First-principles data

| Formula | Space group | System | Functional | Remark | Result |
|---|---|---|---|---|---|
| In₂SnGeGa₂Se₆ | #38 | +2.25% biaxial strain parallel to (001), zero out-of-plane strain | DFT-r2SCAN | - | density of states within about 0.4 eV of the Fermi level 0.374 states/eV per atom; mean in-plane stress, positive in tension 2.789 GPa |
| Ni₈Zn₅HgGe₂ | #65 | - | DFT-r2SCAN | - | density of states within about 0.4 eV of the Fermi level 0.477 states/eV per atom |
| Nb₂W₂S₇Se | #156 | +5.4% shear deformation between [1-100] and [0001] | rev-vdW-DF2 | - | density of states within about 0.4 eV of the Fermi level 0.382 states/eV per atom; energy relative to the unstrained cell 1.676 meV/atom; shear stress 0.313 GPa |
| Hf₄MoGa | #124 | - | LDA (VWN) | - | density of states within about 0.4 eV of the Fermi level 0.978 states/eV per atom |
| ZrScCu₂Si₂ | #11 | - | DFT-PBEsol | - | density of states within about 0.4 eV of the Fermi level 0.473 states/eV per atom |
| Nb₃W₄Mo | #139 | 42% unlike-species pairs, I4/mmm ordering | SCAN+rVV10 | - | density of states within about 0.4 eV of the Fermi level 0.503 states/eV per atom |
| CoCu₆Al₇ | #10 | +1.5% biaxial strain parallel to (001), zero out-of-plane strain | DFT-PBEsol | doubtful: the k-mesh, or the interpolation on it, may be too coarse | density of states within about 0.4 eV of the Fermi level 0.270 states/eV per atom |
| Ba3Au2Zn2P4 | P-3m1 | -1% biaxial strain in the (0001) plane | DFT-PBEsol | - | density of states within about 0.4 eV of the Fermi level 0.210 states/eV per atom; mean in-plane stress, positive in tension -1.192 GPa |
| Ba₃Mg₆Pt₃Ag₂Au | #42 | (010) plane strained biaxially by -1.5% | r2SCAN+SOC | doubtful: the average over energy may be far from the value at the Fermi level itself, and can even change the other way | density of states within about 0.4 eV of the Fermi level 0.422 states/eV per atom |
| Zr₂TiPtSe₈ | #10 | at a pressure of 2 GPa | rev-vdW-DF2 | - | density of states within about 0.4 eV of the Fermi level 0.284 states/eV per atom |
| Sr₄Cu₆AlGa | #42 | - | DFT-HSE06 | - | density of states within about 0.4 eV of the Fermi level 0.467 states/eV per atom |
| NdBiSbO4Cl | I4/mmm | - | PBEsol+SOC | - | density of states within about 0.4 eV of the Fermi level 0.622 states/eV per atom; largest spin moment on one atom 2.732 μB; largest orbital moment on one atom, in size 1.843 μB |